compound & symmetry & case & functional & remark & result \\
\hline
F-transfer step from adsorbed POF$_{3}$ to the Rh(100) surface, POF$_{3}$* → PF$_{2}$O* + F* & - & - & r2SCAN+rVV10//rev-vdW-DF2 & not checked against measurements & reaction energy relative to isolated adsorbed species, without coadsorbate interactions -0.88 eV \\
0°-aligned CdI$_{2}$ van der Waals bilayer with no lateral offset (AbC AbC) & - & stacking listed bottom to top, anions in uppercase & rev-vdW-DF2 & not checked against measurements & absolute VBM position (referenced to the vacuum above) -6.407 eV; CBM vs. vacuum (top surface) -4.157 eV \\
(0001)-oriented β-Si$_{3}$N$_{4}$ covered by NH$_{2}$ and NH species at respective areal densities of 6.0 and 6.0 per nm² & - & etch step (*N)Si(OH)3 + H2O(g) + H2O(g) → *NH + H2O(g) + Si(OH)4(g) (H2O breaking the last Si-N back bond, with a second H2O as the proton's relay; once the site has reacted with 2 H2O), 1.50 nm² slab model & r2SCAN+rVV10 & this method missed its lab check on barriers & E(TS) − E(adsorbed reactants) 1.83 eV; TS energy relative to isolated reactants 0.51 eV; backward activation energy E$_{a}$,b (adsorbed products as reference) 2.15 eV \\
Si(100)-(2×1), with one Cl on each dimer atom & - & one impact of a neutral 25 eV Ne atom, incident along the normal, aimed at a point 0.1 Å from the highest Si atom, on a line that passes 0.75 Å from Cl 1.9 Å above the top and 0.10 Å from Si at the top, slab at 0 K, depths below the host's highest atom, negative above it & r2SCAN molecular dynamics & one trajectory, not a mean & potential energy change at 0.8 fs 0.01 eV; potential energy change at 5 fs 0.13 eV; potential energy change at 9.3 fs 1.62 eV; potential energy change at 13.9 fs 9.41 eV; potential energy change at 16.3 fs 12.24 eV; potential energy change at 20.5 fs 6.53 eV \\
amorphous oxide of Ga and Zn in the atomic ratio 2:1 & - & O atom (bonded to 2 Ga and 1 Zn; 3.19 Å from the defect) at interstitial H (charge -1; as H on metal; nearest metals Zn at 1.6 Å, Ga at 1.9 Å, Ga at 2.9 Å, Ga at 2.9 Å and Ga at 3.0 Å) & LAK on r2SCAN geometries & such values missed their lab check; a learned potential made the glass; usually not the lowest form at this charge & ¹⁷O quadrupolar coupling constant C_Q 5.24 MHz \\
OH-terminated α-cristobalite SiO$_{2}$(101) with 4.9 single Si-OH groups per nm² & - & band of the C-C stretch of CH3 bonded to C (one mode per cell) at the reacting site after the step Hf-O-H* + ZnEt2 → Hf-O-ZnEt* + C2H6 (earlier: HfCl4 binds at O-H and loses Cl as HCl, then H2O replaces the grafted group's Cl with OH, releasing HCl (three times)), A$_{cell}$ = 1.6 nm² & r2SCAN+rVV10 & such values missed their lab check in r2SCAN+rVV10; the product may have lower forms & harmonic frequency ω 1018 cm⁻¹; harmonic wavenumber with deuterium substituted for hydrogen 885 cm⁻¹ \\
HfO2 & Pca21 & La on Hf's site next to La on Hf's site, charge -1, spin 1/2, about C1 symmetry, nucleus: O with 3 Hf at 2.07 to 2.14 Å, 2.68 Å from the atom with the most spin & hybrid DFT (HSE06) & this charge is never the stable one; the defect's images may have set the spin's place; the electron may be partly the host's own & p-orbital spin population in the atom's PAW sphere 0.029 electrons \\
LiF(100) & - & ligand transfer F* + ZrCl4 → Cl* + ZrFCl3, which hands Cl to a top Li atom (originally bonded to 5 F), 1.18 nm² cell & r2SCAN+rVV10 & this method missed its lab check on barriers; a more strongly bound state lies off this path; no saddle was found & effective barrier including desorption, defined as the largest rise from any state to a later state 1.09 eV \\
4H-SiC & P6$_{3}$mc & interstitial Cr atom, 4H polytype, charge +1, 1 unpaired electron(s), no free-carrier scattering, 1×10²⁰ defects/cm³, direction-averaged & PBEsol (partly with r2SCAN force constants) + T-matrix and Boltzmann transport & the same calculation in r2SCAN missed its lab check on dopants that give free carriers; the defect's scattering is probably a little low; leaves out scattering by the defect's spin or reorientation & lattice thermal conductivity at 300 K with defect scattering from force-constant changes only (defect mass neglected) 312 W m-1 K-1 \\
GaN (hexagonal, P63mc) with 6.25% Ti occupancy on the Ga site (2.7×10²¹ cm⁻³) & - & neutral dopants in periodic images, cell of undoped host at r2SCAN, C$_{s}$, no SOC & HSE06 on r2SCAN geometries & this method missed its lab check; another form is close in energy, and other methods may prefer it; other states lie between the host-like edges & calculated change in the gap between the host-like VBM and CBM on doping 0.216 eV \\
m-ZrO$_{2}$ & - & Nb dopant on a Zr site paired with a Sr dopant on a Zr site, charge -1, atom: Sr with 7 O at 2.28 to 2.45 Å, part of the defect & DFT (r2SCAN) & - & ground-state Bader charge of Sr 1.58 e \\
InSb (F-43m) with Ge on 6.25% of the In sites (9.0×10²⁰ cm⁻³) & - & periodic array of neutral dopants, at the undoped r2SCAN+rVV10 lattice, site symmetry -43m & DFT (r2SCAN) & not checked against measurements & interatomic distance from Ge averaged over its first nearest neighbors (1NN) 2.737 Å; Ge offset from the regular lattice position 0.00 Å; average bond length of the replaced host atom before doping 2.824 Å \\